Computed values

Crystal	Space group	System	Method	Remark	Result
orthorhombic Ag₂SiTe₃	Imm2	(010) face, 12.9 Å film	mBEEF	doubtful: it includes the strain energy of another functional's geometry	surface energy σ 0.14 J/m^2
trigonal FeRaTeO₆	P312	neutral V_O, 27-atom cell	r2SCAN	-	average displacement of first-nearest-neighbor atoms away from the defect site 0.040 angstrom; displacement d_max of the most displaced host atom 0.281 angstrom
Ruddlesden–Popper Ti₂Sr₃O₇	-	Si_Ti, 1 in 8	r2SCAN	-	substitution energy 2.00 eV
monoclinic barium silver antimonide BaAg₃Sb₂	C2/m	(100) face, 7.9 Å film	SCAN+rVV10	-	work function 3.57 eV